DFT results

Task: estimate the RPBE result for an isolated Co adatom on Cu(111) with 25% Si in the top layer (remark: not checked against measurements; the added element's arrangement is assumed).
Answer: hopping diffusion barrier in the easiest direction 0.540 eV and barrier for exchange with a surface atom 0.733 eV